Calculated properties

Compound, Space group, Theory, E_f [eV atom⁻¹]
cubic ZrMgF6, #225, PET-MAD-S 1.6 (machine-learned potential), -3.99
tetragonal Sn3Ta4Sc4Ge, #107, HSE06 hybrid DFT, -0.50